At the DFT-r2SCAN level, CoNiW2P4 (P-3m1) (+3% shear strain between [0001] and [1-100]) shows an average nearest-neighbor distance of 2.293 Å, a minimum distance from Co to its nearest neighbors of 2.234 Å and a longest center-to-vertex distance in the Co coordination polyhedron of 2.279 Å.
At the DFT-r2SCAN level, NbTi₃ (Pmmn, orthorhombic) (+0.75% shear, axes [100] and [010]) shows an average nearest-neighbor distance of 2.759 Å, a minimum distance from Ti to its nearest neighbors of 2.748 Å and a longest center-to-vertex distance in the Ti coordination polyhedron of 3.048 Å.
According to DFT-PBEsol, Lu2HfN2S2 (I4/mmm) (on the lattice of Ce2HfN2S2) has an average nearest-neighbor distance of 2.384 Å and a mean bond length between the Lu site and its 14 nearest neighbours of 3.036 Å.
At the DFT-PBEsol level, Fe2Pd7 (P-31m) (on the lattice of Fe2Ni7) shows an average nearest-neighbor distance of 2.422 Å and a mean bond length between the Pd site and its 12 nearest neighbours of 2.469 Å.
At the DFT-r2SCAN level, MoLuN₂ (R-3m, rhombohedral) (keeping the ScMoN₂ lattice) shows an average nearest-neighbor distance of 2.172 Å and a mean bond length between the Lu site and its 6 nearest neighbours of 2.233 Å.
At the DFT-r2SCAN level, A15 AuNb₃ (uniaxial [001] strain of +1.5%, laterally clamped) shows an average nearest-neighbor distance of 2.687 Å, a minimum distance from Au to its nearest neighbors of 2.918 Å and a longest center-to-vertex distance in the Au coordination polyhedron of 2.947 Å.
At the DFT-PBEsol level, Co₄MnTi (F-43m, cubic) (+3% equibiaxial strain in (001), other strain components zero) shows an average nearest-neighbor distance of 2.466 Å, a minimum distance from Co to its nearest neighbors of 2.338 Å and a longest center-to-vertex distance in the Co coordination polyhedron of 2.384 Å.
At the DFT-r2SCAN level, Ga₅In₂P₇ (R3m, rhombohedral) (uniaxial [0001] strain of +4.5%, laterally clamped) shows an average nearest-neighbor distance of 2.440 Å, a minimum distance from Ga to its nearest neighbors of 2.419 Å and a longest center-to-vertex distance in the Ga coordination polyhedron of 2.437 Å.